First-principles data

compound  symmetry  system  theory  remark  result
Nb₂Zn  I4/mcm  -  PET-OMat-S (machine-learned potential)  -  second-order elastic constant C44 87.99 GPa; Poisson's ratio (Voigt–Reuss–Hill average) 0.311; polycrystalline longitudinal sound velocity 5.441 km s⁻¹; polycrystalline transverse sound velocity 2.851 km s⁻¹; elastic Debye temperature θD 368.3 K
FeCu₄In  F4̄3m  -  GAM  not the ground state  net magnetization 0.56 μB per atom
Pd₄SiGe  Imma  -  BEEF-vdW  -  enthalpy of formation -0.50 eV atom⁻¹
Zr₃S₄Te₂  P3̄m1  under biaxial strain of +1% in the (0001) plane, other dimensions fixed  r²SCAN+rVV10  -  softest optical mode frequency at q = 0 (negative if unstable) 18.50 cm⁻¹